Simulation summary

formula & space group & system & functional & remark & result \\
\hline
Co5Si & P4/mmm & (110) surface, 9.1 Å film & DFT (r2SCAN) & - & magnetic moment per atom 1.32 μ_B/atom \\
SrMgGe & #62 & (100) surface, 15.5 Å thick film & hybrid DFT (HSE06) & - & calculated band-gap energy 0.00 eV \\
Sc₄Sn₂N & #139 & - & hybrid DFT (HSE06) & - & N(E) within ~0.4 eV of EF 0.580 states/eV per atom \\
ordered Cs₀.₂₅Rb₀.₂₅K₀.₅SrBi & #107 & - & MS1 & doubtful: it includes the strain energy of another functional's geometry & energy relative to the composition-weighted average of RbKSr₂Bi₂ and CsKSr₂Bi₂ in their P4mm forms 0.157 meV atom⁻¹ \\